First-principles data

PBEsol predicts that Sc₅InN₆ (Cmmm) ((001) in-plane biaxial strain of -1%) has a maximum distance from Sc to its first-shell neighbors of 2.263 Å and an out-of-plane strain ε_⊥ for the (001) orientation of 0.618 %. PBE predicts that YSc6InN8 (Cmmm) (+3% biaxial strain in the (001) plane) has a maximum distance from Sc to its first-shell neighbors of 2.374 Å and an out-of-plane strain ε_⊥ for the (001) orientation of -1.351 %.